DFT results

RPBE on rescaled r2SCAN geometries run on orthorhombic dinickel silicide (Pnma, #62), B interstitial (Bᵢ), other low-energy B site, coordination shell 6 Ni + 3 Si, distance to nearest ideal Si position 1.30 Å (remark: not checked against measurements) finished: ΔE without ZPE vs. the lowest-energy r2SCAN site (B next to 5 Ni and 3 Si) = 0.08 eV